orthorhombic AlAuSr (Pnma), on the lattice of CaAuAl; WC; DOS near E$_F$ (about ±0.4 eV): 0.424 states/eV per atom
orthorhombic IrTa (Pnma); HSE06 (remark: doubtful: it relaxed to a cell whose proportions differ from the given one's by over 8%); min. optical phonon freq. at Γ (imag. as negative): 63.50 cm-1
tetragonal Ag$_4$Nb (I4/m); r²SCAN; elastic constant C$_{33}$: 156.3 GPa; elastic constant C$_{44}$: 47.75 GPa; Poisson's ratio (Voigt–Reuss–Hill average): 0.381; speed of sound (longitudinal, polycrystalline): 4.133 km/s; transverse sound velocity v$_t$ of the polycrystalline aggregate: 1.810 km/s; Debye temperature from elastic constants: 235.5 K
monoclinic AlCaCuSe$_3$ (Cm); PBEsol; ΔH$_f$: -0.93 eV/atom